First-principles data

Q: What does r2SCAN give for Ca3Ni3Zn in #63?
A: The number of electrons in occupied 3d states per Ni atom is 9.1, the nickel 3d band centre (filled states only, Fermi level at zero) is -1.55 eV, the number of electrons in occupied 3d states per Zn atom is 10 and the zinc 3d band centre (filled states only, Fermi level at zero) is -7.23 eV.